DFT results

GGA-PBE run on zinc-blende cadmium monoxide, H_i^0, 32-atom cell, O-rich (remark: doubtful) finished: formation energy = -0.5 eV